YCu3Ge2 (P4/nmm) by r2SCAN meta-GGA → E_f -0.4 eV atom⁻¹
Ru2TaIn (Fm-3m, #225) by HSE06 hybrid DFT → theoretical band gap 0.4 eV